crystal; symmetry; system; functional; remark; ⁷⁵As NQCC [MHz]; ηQ; Voronoi atomic spin population ρ [electrons]; spin-up minus spin-down s occupation in the atom's PAW sphere [electrons]; p contribution to the site's PAW-sphere spin magnetisation [electrons]; integrated d spin density inside the atomic PAW sphere [electrons]
zinc-blende GaAs; F-43m; Ga on As's site next to Si on As's site, charge +1, spin 1, about Cs symmetry, nucleus: As with 4 Ga at 2.43 to 2.47 Å, 4.11 Å from the atom with the most spin, mean of 2 alike; hybrid DFT (HSE06); the ground state is unsure; 21.8; 0.36; 0.051; 0.002; 0.029; 0.001